DFT results

PBEsol predicts that a (100) film of LaCoNiAs2 (about 8 Å thick, with Pr for the outermost La) has a mean nearest-neighbour distance of 2.412 Å, a thickness excluding van der Waals radii of 6.630 Å and a minimum distance d_min from a substitution site to any atom in the rest of the slab of 2.949 Å. PBEsol gives Sr4Al2Ge2AsP [Pm] a B0 of 34 GPa.